Calculated properties

TaBiO₄ (space group C2/c, no. 15) was studied in r2SCANh, where its electronic contribution to the dielectric constant equals 5.43, its lowest optical phonon frequency at Γ equals 68 cm^-1 and its highest Γ-point phonon frequency including LO–TO splitting equals 788 cm^-1.

Measurements on ZnO (P63mc) find an electronic permittivity of 3.7. ZnO was studied in r2SCAN, where its electronic contribution to the dielectric constant equals 4.37, its lowest optical phonon frequency at Γ equals 92 cm^-1, its highest Γ-point phonon frequency including LO–TO splitting equals 566 cm^-1 and its average frequency of the IR-active modes equals 389 cm^-1.

Within HSEsol, BSb (space group F-43m) is found to have an electronic contribution to the dielectric constant of 10.10, a lowest optical phonon frequency at Γ of 626 cm^-1 and a highest Γ-point phonon frequency including LO–TO splitting of 643 cm^-1.

VFeO₄ (space group P1̄, no. 2) was studied in HSE06, on the structure from r2SCAN+U, where its electronic contribution to the dielectric constant equals 6.91.

Within r2SCAN, Sc₆Si₁₀O₂₉ (space group C2, no. 5) is found to have an electronic contribution to the dielectric constant of 3.13, a lowest optical phonon frequency at Γ of 46 cm^-1 and a highest Γ-point phonon frequency including LO–TO splitting of 1221 cm^-1.

Within HSE06, WBa₂O₅ (space group Pnma, no. 62) is found to have an electronic contribution to the dielectric constant of 3.94, a lowest optical phonon frequency at Γ of -18 cm^-1 and a highest Γ-point phonon frequency including LO–TO splitting of 869 cm^-1.

MgCN₂ (space group R3̄m, no. 166) was studied in r2SCANh, where its electronic contribution to the dielectric constant equals 3.16, its lowest optical phonon frequency at Γ equals 260 cm^-1 and its highest Γ-point phonon frequency including LO–TO splitting equals 2312 cm^-1.

Within PBEsol+U, NbCrO₄ (space group P2/c, no. 13) is found to have an electronic contribution to the dielectric constant of 6.73, a lowest optical phonon frequency at Γ of 139 cm^-1, a highest Γ-point phonon frequency including LO–TO splitting of 799 cm^-1, a birefringence Δn at zero frequency of 1.65 and a lowest polar transverse optical phonon frequency ω_TO of 197 cm^-1.

Nb₅Li₃O₁₄ (space group R3, no. 146) was studied in HSE06, where its electronic contribution to the dielectric constant equals 4.58, its lowest optical phonon frequency at Γ equals 86 cm^-1 and its highest Γ-point phonon frequency including LO–TO splitting equals 954 cm^-1.

As measured, TiPbO3 (P4mm) has an electronic permittivity of 6.25. Within r2SCANh, TiPbO₃ (space group R3m, no. 160) is found to have an electronic contribution to the dielectric constant of 6.21, a lowest optical phonon frequency at Γ of 56 cm^-1 and a highest Γ-point phonon frequency including LO–TO splitting of 727 cm^-1.

When TiO2 (P42/mnm) is measured, the electronic permittivity is 7.37 (rutile, weighted mean over directions). Within r2SCAN+U, rutile TiO₂ is found to have an electronic contribution to the dielectric constant of 6.65, a frequency of the lowest-lying optical mode of 109 cm^-1, a highest Γ-point phonon frequency including LO–TO splitting of 811 cm^-1, a refractive index for light polarised along the slowest principal axis of 2.72 and a largest principal value of Z*(Ti) of 7.25 e.

YAlN2 (space group P3121) was studied in HSE06, where its electronic contribution to the dielectric constant equals 5.34, its lowest optical phonon frequency at Γ equals 97 cm^-1 and its highest Γ-point phonon frequency including LO–TO splitting equals 898 cm^-1.